Computed values

AlRu [Pm-3m, No. 221], disorder due to antisite defects, long-range order parameter 0.00, where 1 is ordered and 0 random, atoms at rest, averaged over directions / PBEsol + Kubo-Greenwood (remark: not checked against measurements; run without spin, though such a defect may be magnetic; a cell changed shape, which a film might not allow) / residual resistivity: 183 μΩ cm
the first transition state in the aqueous cleavage of the Si-O bond of Si(OH)2-O in the ring Si(OH)2O(Si(OH)2O) (a cluster model of strained SiO2) by F⁻, 3 further explicit waters, etchant at 1 mol/L, associative path; at this point: Si-F forms / ωB97M-V/SMD//B3LYP-D4 / Si-O Wiberg bond order (bond to the leaving group): 0.64 / intrinsic atomic orbital charge on the central Si: 1.92 e / intrinsic atomic orbital charge on the leaving O: -1.06 e / Si-F Wiberg bond order (forming bond): 0.11
a single Cu adatom on Cu(100) with Pb in a quarter of its top layer / r2SCAN+rVV10 (remark: not checked against measurements; the adatom is metastable, as it's lower once it enters or rearranges the surface; the added element's arrangement is assumed) / hopping diffusion barrier in the easiest direction: 0.457 eV / barrier for exchange with a surface atom: 0.273 eV
gas-phase reaction Zn(CH2Ph)Cl → ZnCl + CH2Ph / a collision-limit estimate on ωB97M-V//PBE0-D3(BJ) (remark: not checked against measurements) / log10 of an upper bound on the high-pressure rate constant in s⁻¹ (200 °C): -10.0 / log10 of an upper bound on the high-pressure rate constant in s⁻¹ (300 °C): -5.0 / log10 of an upper bound on the high-pressure rate constant in s⁻¹ (400 °C): -1.5
cubic ZrP, averaged over orientations, single crystal with fully diffuse surfaces / r2SCAN + a Boltzmann size-effect model (remark: not checked against measurements; its bulk resistivity comes from a calculation that missed its lab check) / thin-film resistivity at 295 K (5 nm thick): 37.2 μΩ cm / thin-film resistivity at 295 K (10 nm thick): 32.2 μΩ cm / thin-film resistivity at 295 K (20 nm thick): 29.8 μΩ cm / thin-film resistivity at 295 K (50 nm thick): 28.5 μΩ cm
gaseous YOCl, name: chlorooxoyttrium / ωB97X-D3(BJ) / Y-O distance: 1.797 Å / Y-Cl distance: 2.500 Å / Cl-Y-O angle: 121 degrees
the gas-phase dissociative electron attachment e⁻ + Ir(CO)(N2) → Ir(N2)⁻ + CO / B2GP-PLYP-D3(BJ)//ωB97X-D3(BJ) (remark: not checked against measurements; a ground state's spin is unsure) / thermochemical threshold energy at 0 K: 1.55 eV
F-43m SiGe containing 3.7×10²⁰ cm⁻³ of Sb_Ge defects (1.56% of Ge sites), ordered alloy, periodic array of neutral dopants, at the undoped r2SCAN lattice, no spin-orbit coupling / TASK on r2SCAN geometries (remark: not checked against measurements) / energy of the conduction valley at L relative to the band edge (undoped host): 0.541 eV / change on doping in the energy of the conduction valley at L relative to the band edge: 0.007 eV
free-standing HfO2 slab (parent phase: monoclinic P21/c, orientation: (010), cation layers: 6), with 1 × (O replaced by 2 Cl) on each face per 26 Å² cell / r2SCAN+rVV10 (remark: not checked against measurements) / change from the bulk in the spacing between cation layers 1 and 2 (counted from the surface, mean of both faces): 3.8 % / change from the bulk in the spacing between cation layers 2 and 3 (counted from the surface, mean of both faces): -0.1 % / change from the bulk in the spacing between cation layers 3 and 4 (counted from the surface, mean of both faces): 0.3 %
zinc blende Al0.75Sc0.25N doped with Hf on 6.25% of cation sites, charge-compensated by cation vacancies on 2.08% of cation sites, stress-free, one quasi-random Al32Sc12Hf3N48 cell / r2SCAN+rVV10 / effective coordination number of N: 3.8 / mean bond length of N: 1.946 Å
the second intermediate in the aqueous cleavage of the Si-N bond of SiH(OH)2-NHSiH3 (a cluster model of silicon nitride) by F⁻, 3 further explicit waters, etchant at 1 mol/L, associative path; at this point: adduct / ωB97M-V/SMD//B3LYP-D4 / Si-N Wiberg bond order (bond to the leaving group): 0.37 / intrinsic atomic orbital charge on the central Si: 1.65 e / intrinsic atomic orbital charge on the leaving N: -0.96 e / Si-F Wiberg bond order (new bond): 0.49
interstitial Cu atom in densified a-SiO2, Fermi level at mid-gap / r2SCAN (remark: not checked against measurements; the glass is a bond-switching model) / most stable charge state: 1 e
amorphous In-Zn mixed oxide with a molar In-to-Zn ratio of 1:5, O atom (bonded to 4 Zn; 3.11 Å from the defect) at an O vacancy holding one H (charge -1; as H on metal; the missing O was bonded to 1 In and 3 Zn; nearest metals Zn at 1.8 Å, Zn at 2.2 Å, In at 2.3 Å, Zn at 2.5 Å and Zn at 3.1 Å) / LAK on r2SCAN geometries (remark: such values missed their lab check; a learned potential made the glass; it may ionize in a larger cell; metals trap two of the electrons, and in HSE06 such forms are almost never as stable as charge +1) / quadrupole coupling C_Q of ¹⁷O: 1.46 MHz
amorphous Al2O3 with 7.2 OH per nm², F atom (bonded to Al of the surface) of intact adsorbed SF4, coverage 0.90 per nm² / r2SCAN ΔSCF on r2SCAN+rVV10 geometries (remark: its lab check passed, but had no case like this; one small patch, and a learned potential made the glass; the surface is metastable, as it has a lower form; partly dissociated, with a bond stretched by over 18%; at best metastable, as a reacted form is lower) / core-level F 1s binding energy (from the vacuum level of the adsorbate-free surface, calibrated to one measured line): 690.64 eV
H3O⁺-mediated V–O bond hydrolysis in VO(OH)2–OVO(OH)2 (V2O5 cluster model) in aqueous solution, 3 further explicit waters, etchant at 1 mol/L, hydrolysis / ωB97M-V/SMD//B3LYP-D4 (remark: this method missed its lab check; probably too high, as the hydronium must stay beside the bond; the metal has fewer neighbors than in many solids, so may react far more easily than its film; the metal may hold too few waters; ωB97M-V's barriers on metals are below measured ones; forms with a further bridge, which can be much lower, were left out) / gas-phase electronic part of the Gibbs energy barrier at 25 °C: -30.2 kJ/mol / continuum solvation part of the Gibbs energy barrier at 25 °C: 30.5 kJ/mol / zero-point part of the Gibbs energy barrier at 25 °C: 10.2 kJ/mol / thermal enthalpy part of the Gibbs energy barrier at 25 °C: -4.9 kJ/mol / entropic (-TΔS) part of the Gibbs energy barrier at 25 °C: 66.0 kJ/mol
bare Ru(0001), O atom (bonded to H and C) of intact adsorbed acetic acid, coverage 0.99 per nm² / RPBE ΔSCF on r2SCAN+rVV10 geometries / core-level O 1s binding energy (from the Fermi level, calibrated to one measured line): 533.09 eV